First-principles data

PBE0-D3(BJ)//ωB97X-D3(BJ) predicts that the gas-phase dissociation SrS → Sr + S (remark: not checked against measurements) has a bond strength (BDE, 0 K) of 3.66 eV.
r2SCAN on HSE06 geometries predicts that the C-Zn pair (CSi–ZnSi) in diamond cubic silicon (charge -1, spin 1/2, about Cs symmetry, nucleus: Si with 3 Si at 2.34 to 2.36 Å and 1 Zn at 2.42 Å, 3.78 Å from the atom with the most spin) has a spin-up minus spin-down electron count in the atom's Voronoi cell of 0.006 electrons.